DFT results

* L10 PtZn, +2% isotropic strain within the (001) plane: DFT (PBE) (remark: doubtful) energy relative to the unstrained cell 4.176 meV/atom
* tetragonal Pb3Cd3S2Se4 (P4mm, tetragonal), +1.6% isotropic strain within the (110) plane: rev-vdW-DF2 energy relative to the unstrained cell 5.058 meV/atom, mean in-plane stress, positive in tension 1.843 GPa
* orthorhombic Ga2AlAs2Sb (Imm2, orthorhombic), uniaxial [100] strain of -2.25%, laterally clamped: DFT (PBEsol) energy relative to the unstrained cell 5.110 meV/atom, uniaxial stress, positive in tension -2.885 GPa
* rhombohedral Ti7NbC4 (R3m, rhombohedral), under biaxial strain of +2.4% in the (10-10) plane, other dimensions fixed: PET-MAD-S 1.6 (machine-learned potential) energy relative to the unstrained cell 16.19 meV/atom, mean in-plane stress, positive in tension 7.768 GPa
* In5GaAs6 (Cm), +3% shear strain between [001] and [010]: PET-MAD-S 1.6 (machine-learned potential) energy relative to the unstrained cell 2.117 meV/atom, shear stress 0.870 GPa
* luzonite Ga0.75Al0.25As, -1.2% isotropic strain within the (001) plane: GFN1-xTB (tight binding) energy relative to the unstrained cell 1.766 meV/atom, mean in-plane stress, positive in tension -1.049 GPa
* h-BN, uniaxial [1-100] strain of +3%, laterally clamped: rev-vdW-DF2 energy relative to the unstrained cell 20.97 meV/atom, uniaxial stress, positive in tension 24.47 GPa
* tetragonal RuNiAl2 (P4/mmm, tetragonal), uniaxial [001] strain of +3.6%, laterally clamped: LAK (remark: doubtful: it includes the strain energy of another functional's geometry) energy relative to the unstrained cell -11.61 meV/atom
* hexagonal AgZn3 (P-6m2, hexagonal), under biaxial strain of +3.6% in the (0001) plane, other dimensions fixed: PET-OMAD-S (machine-learned potential) energy relative to the unstrained cell 21.32 meV/atom, mean in-plane stress, positive in tension 5.938 GPa
* trigonal SrCeO3 (P3m1, trigonal), -1% isotropic strain within the (0001) plane: MACE-MPA-0 (machine-learned potential) energy relative to the unstrained cell 1.886 meV/atom, mean in-plane stress, positive in tension -1.942 GPa
* monoclinic ordered Hf0.75Zr0.25S2 (C2/m, monoclinic), -1.5% isotropic strain within the (100) plane: PET-OMat-S+D3(BJ) (machine-learned potential) energy relative to the unstrained cell 5.239 meV/atom, mean in-plane stress, positive in tension -2.723 GPa
* Y3Sc2Al2N7 (R3m), -1.5% biaxial strain in the (0001) plane: PET-OMat-S (machine-learned potential) energy relative to the unstrained cell 7.275 meV/atom, mean in-plane stress, positive in tension -6.645 GPa
* rhombohedral GeSnSSe (R3m, rhombohedral), +2% isotropic strain within the (0001) plane: DFT (PBE) (remark: doubtful: it includes the strain energy of another functional's geometry) energy relative to the unstrained cell -3.836 meV/atom
* orthorhombic Fe3NiO4 (Pmmm, orthorhombic), +1% isotropic strain within the (001) plane: PET-OMat-S (machine-learned potential) energy relative to the unstrained cell 1.225 meV/atom, mean in-plane stress, positive in tension 1.854 GPa
* Al2SeS, sheet, -1.5% biaxial strain in its plane: PBE+D3 energy relative to the unstrained cell 4.309 meV/atom, mean in-plane stress, positive in tension -1.581 N/m
* Hf2GeSiO8 (I-4), +1.5% uniaxial strain along [100]: MACE-MPA-0 (machine-learned potential) energy relative to the unstrained cell 2.209 meV/atom, uniaxial stress, positive in tension 4.613 GPa